Calculated properties

At the r2SCAN meta-GGA level, the 11 non-hydroxyl O atoms (those within 4 Å of the defect) at interstitial H (charge -1; as a hydroxyl; nearest metals Ga at 2.5 Å, Zn at 2.5 Å, In at 3.0 Å, In at 3.0 Å and Ga at 3.0 Å) in amorphous In-Ga-Zn-O (In:Ga:Zn = 1:3:6) (remark: not checked against measurements; a learned potential made the glass; it may ionize in a larger cell; metals trap two of the electrons, and in HSE06 such forms are almost never as stable as charge +1; without the cell's charged background, about 0.2 eV higher per unit of positive charge) shows a mean O 1s binding energy shift in the initial-state approximation, relative to the same atoms without the defect of -0.09 eV.

According to rev-vdW-DF2, SiCl2I* → SiCl2* + I* on the Si-terminated Mo5Si3(110) surface (remark: this method missed its lab check; the saddle is mainly another motion than the bond's breaking) has a reaction barrier measured from the adsorbed reactant of 0.16 eV.

According to HISS + transition-state theory with r2SCAN prefactors, oxygen vacancy in amorphous indium–gallium–zinc oxide (In:Ga:Zn atomic ratio 2:1:3) (mean across sites) (remark: a learned potential made the glass; not checked against measurements; leaves out hops that are too fast for the theory, which lowers the mean) has a log10 of the vacancy hop rate (s⁻¹), lowest-barrier hop, charge state +2, 400 °C of 7.7.

At the transition-state theory on rev-vdW-DF2 level, a single Bi atom adsorbed on clean RuAl(110) (remark: the same calculation in r2SCAN+rVV10 missed its lab check on barriers) shows a hopping rate per path in the easiest direction at 25 °C of 1900 s⁻¹, a hopping rate per path in the easiest direction at 100 °C of 120000 s⁻¹, a hopping rate per path in the easiest direction at 250 °C of 1.3e+07 s⁻¹ and a hopping rate per path in the easiest direction at 400 °C of 1.7e+08 s⁻¹.

At the DFT-LDA level, antipolar orthorhombic (Pbca) Hf0.5Zr0.5O2 with Sc on 6.25% of the cation sites and H on 3.12% of the anion sites (stress-free, one quasi-random Hf15Zr15Sc2O62H2 cell) (remark: not checked against measurements) shows a smallest of the three pseudocubic lattice parameters of 4.964 Å, an intermediate-length cell edge in the pseudocubic setting of 5.019 Å and a pseudocubic long-axis length of 5.183 Å.

According to HSE06 ΔSCF, an added F atom (bonded to 2 Al at 1.78 to 2.00 Å with an angle of 110°; 1.4 Å into the amorphous Al2O3 from the interface) at a regular As-As bond with added F (charge -1; 0.2 Å into the In0.5Ga0.5As from the interface) in a stack of Al2O3-covered, arsenic-terminated In0.5Ga0.5As(001) (remark: atoms' shifts narrowly missed their lab check; one small model of the interface; the alloy is an ordered stand-in; the passivant doesn't stay bonded at the defect) has a F 1s BE referenced to the In0.5Ga0.5As VBM (calibrated to a single experimental peak) of 685.44 eV.

At the DD-PBE0 on HSE06 geometries level, F_{i}–Mg_{Si} in 4H-silicon carbide (space group P6_3mc, no. 186) (4H polytype, charge +1, spin 1, on the quasi-cubic site of Si, about Cs symmetry, nucleus: Mg with 1 F at 1.78 Å, 4 C at 2.03 to 2.23 Å and 3 Si at 2.55 to 2.58 Å, part of the defect, 2.12 Å from the atom with the most spin) shows a ²⁵Mg quadrupolar coupling constant CQ of 5.14 MHz and a net unpaired spin inside the atomic Voronoi polyhedron of 0.087 electrons.

According to binary-encounter-Bethe (BEB) theory on G0W0 levels//ωB97X-D3(BJ), gaseous ZnEt2(py) (name: diethyl(pyridine)zinc) (remark: not checked against measurements) has an energy of the electron-impact ionisation cross-section maximum of 78 eV.

According to PBEsol on HSE06 geometries, H_{i}–Ta_{Zr} in monoclinic zirconia (charge -1, spin 1/2, about C1 symmetry, nucleus: Zr with 7 O at 2.07 to 2.26 Å, 3.53 Å from the atom with the most spin) has a net unpaired spin inside the atomic Voronoi polyhedron of 0.024 electrons.

According to HSE06 hybrid DFT, a regular Si–Si bond with an extra H near the interface of SiO2 on Si0.5Ge0.5(001) strained to the silicon lattice (in the Si0.5Ge0.5, 1.6 Å away from interface 1) (remark: one site in one model; its depth differs with its charge; this method missed its lab check) has a Fermi level position above the Si0.5Ge0.5 VBM where the stable charge state changes between +1 and -1 of 0.35 eV.

At the TASK on r2SCAN geometries level, Cd-doped BAs (F-43m, 6.25% of B sites substituted, 2.3×10²¹ cm⁻³) (periodic charge-neutral doping, pristine r2SCAN lattice constants, SOC not included) (remark: the same calculation in HSE06 missed its lab check) shows a calculated doped-minus-undoped band gap difference using the host-like band edges of -0.395 eV.

At the B3LYP-D4/C-PCM level, the aqueous cleavage of the Si-O bond of Si(CH=CH2)(CH3)2-OSiH3 (a cluster model of a silylated oxide or low-k film) by OH⁻ (3 additional explicit water molecules, 1 M etchant, associative mechanism) (remark: this method missed its lab check) shows a ΔG at 25 °C from the lower to the upper of the two points defining the ωB97M-V barrier of 76.3 kJ mol⁻¹.

At the r2SCAN meta-GGA level, the Cl-N complex (off-center substitutional Cl at the Ru site, interstitial N) in Ru (ruthenium) (space group P6_3/mmc, no. 194) (96-site cell, pair separation 2.50 Å, no common host neighbours, Cl with 3 and N with 5 Ru neighbours) shows a relaxation volume difference ΔΩ_rel (pair minus sum of isolated defects) of -1.2 Å^3, a maximum host-atom displacement of 0.17 Å, a net Bader charge of chlorine of -0.46 e, a shortest Cl-Ru interatomic distance of 2.20 Å, a displacement of Cl from the ideal lattice site of 0.63 Å and a net Bader charge of nitrogen of -1.03 e.

According to r2SCAN+rVV10, the reaction Zr-O-H* + Ti(OMe)4 → Zr-O-Ti(OMe)3* + MeOH (next cycle's ligand exchange; following O-H* + ZrCl4 → O-ZrCl3* + HCl and then O-ZrCl3* + H2O → O-ZrCl2(OH)* + HCl and then O-ZrCl2(OH)* + H2O → O-ZrCl(OH)2* + HCl and then O-ZrCl(OH)2* + H2O → O-Zr(OH)3* + HCl; the grafted Zr is bonded to one O and one OH of the surface) on α-cristobalite SiO2(101) surface with 4.9 single silanol groups/nm² (simulation box cross-sectional area: 1.63 nm2) has a top of the slab's occupied states referenced to vacuum before the step of -7.67 eV, an E_LUMO − E_vac of the slab before reaction of -1.26 eV and a change in the supercell dipole moment along the outward surface normal from the pre-reaction surface to the TS of 0.49 e Å.

At the rev-vdW-DF2 level, the band of the C-H stretch of CH3 bonded to N (the lower in wavenumber of 2 such; one mode per cell) at the reacting site after the step SiMe3(NMe2) → SiMe3* + NMe2* on adsorbate-free Mo(110) (computational cell 1.1 nm² in area) (remark: the product may have lower forms) shows an average length of the stretching bonds of 1.114 Å.

According to HSE06 hybrid DFT, interstitial Co in Ga3AlP4 (space group P-43m) (an ordered alloy, with the pure elements as reservoirs) (remark: a lower state may be missing; a hybrid suits this metal reservoir poorly; not checked against measurements) has a formation energy for EF in the middle of the band gap of 1.20 eV, a thermodynamically stable charge state at EF = E_VBM + Eg/2 of 1 e, a defect formation energy at the valence band maximum (q = +1) of 0.06 eV and a defect formation energy at the valence band maximum (q = 0) of 1.99 eV.